{"compound": "LuTaO4", "space_group": "I-4m2", "method": "SCAN", "remark": "doubtful", "me* [m0]": 0.51}
{"compound": "ThCdK₂Te₂S₂", "space_group": "#10", "method": "r2SCAN+D4", "me* [m0]": 0.56}
{"compound": "BiCa₄Se₂I", "space_group": "#139", "method": "HLE16", "me* [m0]": 0.48}
{"compound": "Y₄SiGe₃O₁₄", "space_group": "#6", "method": "r²SCAN", "me* [m0]": 0.51}
{"compound": "AlScBi₂O₆", "space_group": "#146", "method": "TM", "me* [m0]": 0.53}
{"compound": "HfTi2GeC4", "space_group": "P3m1", "method": "GLLB-SC", "me* [m0]": 0.60}
{"compound": "Sc₂SrS₂Se₂", "space_group": "#66", "method": "vdW-DF3-opt1", "me* [m0]": 0.79}
{"compound": "Sn₂GeSiO₈", "space_group": "#12", "method": "GGA-PBEsol", "me* [m0]": 0.23}
{"compound": "Ag₃Cs₂H₅", "space_group": "#12", "method": "mTASK", "me* [m0]": 0.88}
{"compound": "MgSr₂N₆C₆O₆", "space_group": "#148", "method": "r²SCAN", "remark": "doubtful", "me* [m0]": 1.87}
{"compound": "ZnPb₂O₃", "space_group": "#71", "method": "r2SCAN+rVV10", "me* [m0]": 0.22}
{"compound": "CaCu₂GeS₄", "space_group": "#121", "method": "r²SCAN", "remark": "doubtful", "me* [m0]": 0.74}
{"compound": "TaGaBa₂O₆", "space_group": "#123", "method": "r²SCAN", "remark": "doubtful", "me* [m0]": 0.45}
{"compound": "PbHg₃S₄", "space_group": "#215", "method": "GGA-PBEsol", "me* [m0]": 0.54}
{"compound": "Ge₂TiCl₈", "space_group": "#12", "method": "rVV10", "remark": "doubtful", "me* [m0]": 1.28}
{"compound": "In6Al2Sb5As3", "space_group": "Cm", "method": "r²SCAN", "remark": "doubtful: the gap is so narrow that the bands may be inverted", "me* [m0]": 0.03}
{"compound": "ScSbCo₂O₆", "space_group": "#146", "method": "HSE", "remark": "not the ground state", "me* [m0]": 0.62}
{"compound": "Zn₅S₃SeTe", "space_group": "#44", "method": "EV93", "me* [m0]": 0.19}
{"compound": "ZnBeTe₂", "space_group": "#8", "method": "r²SCAN", "remark": "doubtful", "me* [m0]": 0.41}
{"compound": "Na2H2SSe", "space_group": "Pm", "method": "rMGGAC", "remark": "doubtful", "me* [m0]": 0.68}
{"compound": "Cs2MgBr4", "space_group": "I4/mmm", "method": "r2SCAN+D3(BJ)-ATM", "me* [m0]": 0.38}
{"compound": "KGeO₆I", "space_group": "#149", "method": "OFR2", "me* [m0]": 0.61}
{"compound": "Ga₂MgO₃Se", "space_group": "#1", "method": "r²SCAN", "me* [m0]": 0.27}
{"compound": "Mg₅Cd₂Se₇", "space_group": "#160", "method": "GGA-PBEsol", "me* [m0]": 0.15}